Computed values

formula & symmetry & system & method & remark & result \\
\hline
Ti(N(CH3)2)2Cl2 adsorbed on Si-terminated C49-TiSi2(021) (axes a < c < b) & - & - & rev-vdW-DF2 & this method missed its lab check on binding energies; some starts fell apart, so it may be short-lived & harmonic free energy of adsorption at 10 Pa and 200 °C 0.02 eV; harmonic free energy of adsorption at 10 Pa and 300 °C 0.36 eV; harmonic free energy of adsorption at 10 Pa and 400 °C 0.70 eV \\
CoCl2(10-14) carrying one additional CoCl2 formula unit & - & reaction Co* + N2H4(g) → Co(N2H4)* at the added Co atom (originally bonded to 4 Cl), cell area 1.49 nm² & RPBE//r2SCAN+rVV10 & not checked against measurements; its electronic state is in doubt & ligand-uptake reaction energy -1.25 eV \\
Ru(CH2CHCH2)2(cod) adsorbed on Ru(0001) precovered with 1.9 CH2CHCH2 per nm² & - & 1.59 nm² cell, cod: 1,5-cyclooctadiene & r2SCAN+rVV10//rev-vdW-DF2 & the same calculation in rev-vdW-DF2 missed its lab check on clean surfaces & Ead (negative = bound) -1.61 eV \\
near-interface V_N in a pseudomorphic Al0.25Ga0.75N/GaN(0001) heterostructure & - & 0.9 Å into the GaN from interface 2, the N face, (000-1), of GaN against Al0.25Ga0.75N, total charge +1, reaction: the N vacancy + H2 → 2 H on its cations & DFT-r2SCAN & one path at one site in one model; the H2 is bound to the site; not checked against measurements & activation barrier in the forward direction 0.15 eV; reverse barrier 1.85 eV; reaction energy, ΔE -1.70 eV \\
zinc-blende GaAs & F-43m & Ir on Ga's site, neutral & DFT-r2SCAN & rough, as its electronic state depends on the k-points; rough, as its distortion may be an artifact of one k-point & Ir–As distance to the 3 nearest As neighbors 2.38 angstrom; Ir–As stretching force constant for the 3 nearest As neighbors 9.5 eV/Å²; 4th shortest Ir–As interatomic distance 2.39 angstrom; bond-stretching force constant k between Ir and its 4th closest As atom 8.9 eV/Å² \\
ZnF2 bulk phase & P42/mnm & etch reaction ZnF2(s) + CH3COOH(g) → ZnF(CH3COO)(g) + HF(g) & HSE06-D3(BJ)//r2SCAN+rVV10 & only r2SCAN+rVV10 has a lab check's verdict & overall reaction energy, normalised to the number of atoms removed 2.36 eV \\
substitutional Mg on Mo sites at the MoSi2(110)/TiN(111) interface (tetragonal MoSi2, Ti-terminated TiN) & - & one solute per 0.71 nm² of interface, lattice-matched at 4:9 surface cells with a 0.1° twist, mismatch strain of 0.9% and 0.6% taken up by TiN & DFT-r2SCAN & not checked against measurements; an idealized interface, with no sites tried inside the TiN & min E_seg vs. substitutional solute in bulk MoSi2 (E_seg < 0: segregation favored) -1.36 eV \\
germanium-I & - & defect pair of a boron substitutional and a lattice vacancy (B_Ge–V_Ge), total spin moment of 0 μB in the -1 charge state and 1 μB in the -2 charge state & DFT-HSE06 & the spin is unsure; the pair isn't bound at some charges; depends on the cell's size; such energies were too low in their lab check & photon energy of vertical emission on electron capture at charge -1, if radiative 0.28 eV; optical ionization energy (vertical) for electron detrapping from charge -2 0.43 eV; vertical photoluminescence energy for hole capture at charge -2 0.36 eV; E_abs for hole photoemission to the valence band from q = -1 (vertical) 0.51 eV \\
amorphous SiO2 surface with 4.1 OH groups per nm² & - & band of the Mo-O stretch of O bonded to Mo (one mode per cell) at the reacting site after the step O-H* + O-MoOCl3* → (O)2MoOCl2* + HCl (earlier: MoOCl4 binds at O-H and loses Cl as HCl), simulation cell of 1.5 nm² & rev-vdW-DF2 & one small patch, and a learned potential made the glass; the product may have lower forms & average length of the stretching bonds 1.670 angstrom \\
H2 adsorbed on Si-terminated tetragonal WSi2(112) precovered with 14.5 Si per nm² & - & 1.24 nm² cell & rev-vdW-DF2 & this method missed its lab check on clean surfaces; the surface itself rearranges; the layer rearranges into a lower form than its reference; an adsorbed state may be short-lived; the search may have missed a lower arrangement of the layer & Ead (negative = bound) -0.25 eV; E_ads − E_ads(clean surface), positive if weaker -0.19 eV \\
a-In–Ga–Zn–O with cation ratio In:Ga:Zn = 1:3:2 & - & O atom (bonded to 2 Ga and 1 Zn; 2.49 Å from the defect) at an O vacancy with one H 3.9 Å away (charge -1; as H on metal; the missing O was bonded to 2 Ga and 1 Zn; the metals nearest to the vacant site are Zn at 1.2 Å, Ga at 1.8 Å, Ga at 2.2 Å, Zn at 3.1 Å and Zn at 3.6 Å) & DFT-r2SCAN & not checked against measurements; a learned potential made the glass; metals trap two of the electrons, and in HSE06 such forms are almost never as stable as charge +1; includes a lasting rearrangement of the glass; without the cell's charged background, about 0.2 eV higher per unit of positive charge; with the core hole its sign may differ & initial-state O 1s core-level shift (CLS) from the mean O binding energy in the defect-free film 0.26 eV; O 1s binding energy shift in the initial-state approximation, relative to the same atom without the defect 0.05 eV \\
gaseous Rh(thd)(CO) & - & name: carbonyl(2,2,6,6-tetramethyl-3,5-heptanedionato)rhodium & G0W0@ωB97X-D3(BJ)//ωB97X-D3(BJ) & not checked against measurements & electron binding energy of occupied level 31, numbered downward from the highest with degenerate levels taken together 25.8 eV; electron binding energy of occupied level 32, numbered downward from the highest with degenerate levels taken together 31.5 eV; electron binding energy of occupied level 33, numbered downward from the highest with degenerate levels taken together 34.2 eV \\